DFT results

* monoclinic Ge4Si (space group C2/m), (100) surface, film thickness: 5.7 Å, termination: H: GGA-PBEsol E_surf with the bulk solid and H2 molecules as reference states 0.411 J m-2
* In4Al2B2Sb3As5 (space group Amm2): r²SCAN E_f -0.10 eV atom⁻¹